Relaxed structures from a DFT study of these cases:
- atomic S on the Co/Si-terminated CoSi2(110) surface; 1.2 S atoms/nm²
- subsurface interstitial S under the Co/Si-terminated CoSi2(110) surface; 1.2 S atoms/nm²
- the transition state for diffusion of S into the Co/Si-terminated CoSi2(110) surface; 1.2 S atoms/nm²
- inward diffusion of S at the Co/Si-terminated CoSi2(110) surface; 1.2 S atoms/nm²
- outward diffusion of S at the Co/Si-terminated CoSi2(110) surface; 1.2 S atoms/nm²

They can include metastable forms, forms that only their symmetry keeps from distorting, and reference structures, such as a clean host or a free molecule. Many lattices were held, and may come from another functional. Learned potentials proposed many of the starting structures, and made any amorphous part.

A slab (24 Co, 1 S and 48 Si atoms), relaxed in rev-vdW-DF2 with the first 24 atoms held:
73
Lattice="9.2596 0 0 -3.0865 8.73 0 0 0 23" pbc="T T F"
Si 0.772 1.091 5.5
Co 3.086 1.091 5.5
Si 5.401 1.091 5.5
Co 0 3.274 5.5
Si 2.315 3.274 5.5
Si 6.945 3.274 5.5
Si -0.772 5.456 5.5
Si 3.858 5.456 5.5
Co 6.173 5.456 5.5
Si 0.772 7.639 5.5
Co 3.086 7.639 5.5
Si 5.402 7.639 5.5
Co 0 0 7.39
Si 2.315 0 7.39
Si 6.945 0 7.39
Si -0.772 2.183 7.39
Si 3.858 2.183 7.39
Co 6.173 2.183 7.39
Si 0.772 4.365 7.39
Co 3.087 4.365 7.39
Si 5.401 4.365 7.39
Si -2.315 6.548 7.39
Co 0 6.548 7.39
Si 2.315 6.548 7.39
Si 6.987 3.186 9.133
Si 0.768 1.109 9.291
Co 3.091 1.125 9.288
Si 5.399 1.155 9.348
Co -0.012 3.291 9.274
Si 2.28 3.292 9.281
Si -0.706 5.536 9.275
Si 3.783 5.495 9.283
Si 0.77 7.675 9.301
Co 3.096 7.696 9.302
Si 5.406 7.667 9.321
Co 6.187 5.422 9.4
Si 2.317 0.116 11.218
Si 6.893 0.102 11.216
Co 9.216 0.104 11.23
Si -0.727 2.218 11.237
Si 3.787 2.206 11.211
Co 2.782 4.406 11.233
Si 4.872 4.44 11.237
S 6.983 4.401 11.237
Co -0.016 6.661 11.238
Si 2.277 6.65 11.212
Si -2.275 6.823 11.224
Co 6.159 2.359 11.267
Si 0.546 4.407 11.253
Co 6.17 5.429 12.968
Co 3.073 1.162 13.093
Co 3.085 7.713 13.069
Si 0.743 1.119 13.209
Si 5.384 1.166 13.217
Co -0.057 3.291 13.18
Si 2.25 3.325 13.232
Si 3.772 5.517 13.208
Si 0.759 7.701 13.194
Si 5.391 7.675 13.163
Si -0.712 5.552 13.253
Si 6.944 3.183 13.492
Si 2.331 0.087 15.03
Si 6.86 6.479 15.014
Co 6.173 8.704 15.036
Si 3.786 2.185 15.067
Si 0.729 4.363 15.102
Co 3.073 4.422 15.053
Si 5.404 4.474 15.067
Co -0.016 6.616 15.081
Si 2.315 6.653 15.052
Si 3.82 8.706 15.062
Co 6.104 2.142 15.208
Si -0.711 2.199 15.172
